Within HSE06 hybrid DFT, CaPb₃Ge₂O₈ in C2, #5 (remark: doubtful: the cell and its end members may not have kept one structure) is found to have an energy of mixing from Ca2GeO4 and Pb2GeO4 in the Fddd structure of -0.037 meV/atom.